Simulation summary

crystal  space group  case  method  remark  total magnetic moment per cell [μ_B]  maximum local spin moment [μ_B]
CuBC4N4  No. 215  Pt-on-Cu substitution, 1 in every 4 substituted  r2SCAN meta-GGA  -  1  0.661
Fr2AgGaF6  Fm-3m  neutral Fr vacancy, 30-atom cell  r²SCAN+D3(BJ)-ATM  -  1  0.246
PbCd5S3Se3  No. 8  neutral Cd-site vacancy (site 3 of 5), 36 atoms per supercell  r2SCAN meta-GGA  -  2  0.281
ordered CdS0.5Te0.5  No. 160  neutral Cd-on-Te antisite defect (site 2 of 4), 48 atoms per supercell  r²SCAN+D3(BJ)  doubtful: the moment doesn't fit the electron count, so bands are partly filled on this k-mesh  1.556  0.170
β-Sr2SiO4  No. 14  Ni-on-Si substitution, 1 in every 4 substituted  r2SCAN meta-GGA  -  4  2.003
NpOSe  No. 129  S-on-Se substitution, 1 in every 8 substituted  HISS  -  24.12  2.872
CdAl4P4Se  No. 160  neutral Al-on-P antisite defect (site 1 of 4), 40 atoms per supercell  DD-r²SCANH  doubtful  0.500  0.067
LiAlO2  No. 141  Cd-on-Al substitution, 1 in every 10 substituted  r2SCAN meta-GGA  -  1  0.223